DFT-PBE gives Y2FeC4 in Ibam a volume of 13.0 Å³ per atom.
DFT-PBEsol predicts that ordered Sc<sub>0.5</sub>Ga<sub>0.5</sub>N in P4/mmm (in the ScAlN<sub>2</sub> lattice) has a K<sub>0</sub> of 258 GPa.
DFT-PBEsol predicts that ordered CdS<sub>0.6</sub>Se<sub>0.4</sub> in R3m has a density ρ of 5.186 g/cm3, an average nearest-neighbor distance ⟨d<sub>NN</sub>⟩ of 2.547 Å, a cell parameter a of 4.196 Å, a c-axis length of 51.42 Å and a mean distance d<sub>avg</sub> of the 4 nearest atoms from the Cd site of 2.571 Å.
DFT-PBE gives BaPbRu<sub>2</sub>O<sub>6</sub> in I-42m a DOS within ~0.2 eV of E<sub>F</sub> of 0.434 states/eV per atom, a spin polarisation in the vicinity of the Fermi level of -24.14 % and a maximum spin magnetic moment on a single atom of 1.290 μ_B.